Calculated properties

tetragonal Ir8K5B8 in I4/mmm by r2SCAN+rVV10 -> calculated energy gap 0.00 eV